Formula & Symmetry & System & Functional & Remark & Surface energy per unit area [J/m^2] \\
\hline
Li$_{4}$Al$_{3}$Cr$_{3}$Sb$_{2}$O$_{16}$ & Cm, #8 & (001) surface & r2SCAN+U & may be polar & 1.58 \\
BeFeTe$_{2}$ & P$\bar{4}$m2, #115 & (100) surface & r2SCAN+rVV10 & - & 0.53 \\
MgCoNi & Amm2, #38 & (011) surface & r²SCAN & - & 1.61 \\
V$_{3}$C & P6$_{3}$22, #182 & (10$\bar{1}$1) surface & r²SCAN & - & 2.80 \\
La$_{2}$TiN$_{3}$ & Cmcm, #63 & (111) surface & r²SCAN & perhaps lowered by a distortion & 0.88 \\
Sb6O13 & Imm2 & (101) surface & r2SCAN+rVV10 & may be polar & 0.79 \\
Mn$_{6}$FeZnN$_{2}$ & P4/mmm, #123 & (001) surface & r²SCAN & - & 1.36 \\
C$_{2}$Te$_{2}$F$_{6}$ & P2$_{1}$/c, #14 & (001) surface & r2SCAN+D4 & - & 0.09 \\
SrLaFeO$_{4}$ & I4mm, #107 & (001) surface & r2SCAN+U & may be polar & 1.12 \\
Sr$_{4}$Zr$_{3}$O$_{10}$ & I4/mmm, #139 & (101) surface & r²SCAN & perhaps lowered by a distortion & 1.05 \\
LaPd$_{2}$Al$_{2}$ & P4/nmm, #129 & (201) surface & r²SCAN & - & 1.32 \\
Zr$_{5}$CuSb$_{3}$ & P6$_{3}$/mcm, #193 & (21$\bar{3}$0) surface & r²SCAN & - & 1.43 \\
Ga$_{4}$GeSb$_{2}$Se & I$\bar{4}$2m, #121 & (102) surface & r²SCAN & - & 0.58 \\
Zr$_{4}$Co$_{4}$Si$_{7}$ & I4/mmm, #139 & (411) surface, non-spin-polarized & r²SCAN & - & 2.34 \\
Ta$_{3}$Mn$_{7}$FeAl & P3m1, #156 & (01$\bar{1}$2) surface & r²SCAN & - & 2.25 \\
Cu$_{4}$Mo$_{5}$O$_{17}$ & P$\bar{1}$, #2 & (001) surface & r²SCAN & - & 0.42 \\
V$_{12}$Al$_{3}$C$_{8}$ & P6$_{3}$/mcm, #193 & (0001) surface & r²SCAN & - & 2.49 \\
Ni$_{2}$O(SO$_{4}$) & I4$_{1}$/amd, #141 & (112) surface & r2SCAN+U & - & 0.85 \\
MgMoN$_{2}$ & P6$_{3}$/mmc, #194 & (10$\bar{1}$3) surface & r²SCAN & - & 2.78 \\
Cu$_{4}$MnSe$_{4}$ & I$\bar{4}$2m, #121 & (112) surface & r²SCAN & - & 0.40 \\
MoSi2-type OsAl$_{2}$ & - & (110) surface & r²SCAN & - & 2.18 \\
ThRu$_{2}$Si$_{2}$ & I4/mmm, #139 & (001) surface & r²SCAN & - & 1.65 \\
PbCdF$_{6}$ & R$\bar{3}$, #148 & (01$\bar{1}$5) surface & r²SCAN & perhaps lowered by a distortion & 0.40 \\
Co$_{2}$Mn$_{3}$O$_{8}$ & Pmn2$_{1}$, #31 & (012) surface & r²SCAN & may be polar & 1.27 \\
ThNi$_{2}$ & Cmmm, #65 & (111) surface, non-spin-polarized & r²SCAN & - & 1.30 \\
HfZn & Pm$\bar{3}$m, #221 & (310) surface & r²SCAN & - & 2.14 \\
Mn2FeTaO6 & R3 & (10-17) surface & r2SCAN+U & perhaps lowered by a distortion & 1.15 \\
CaHgZn$_{2}$Te$_{4}$ & I$\bar{4}$2m, #121 & (103) surface & r2SCAN+rVV10 & - & 0.37 \\
NaCaP & P$\bar{6}$2m, #189 & (0001) surface & r²SCAN & - & 0.85 \\
Rh2InSi & Pnma & (201) surface & r²SCAN & - & 1.23 \\
Pb3SnTe4 & Pm-3m & (210) surface & r2SCAN+rVV10 & - & 0.41 \\
Sc$_{5}$Se$_{2}$ & C2/c, #15 & (111) surface & r²SCAN & - & 1.06 \\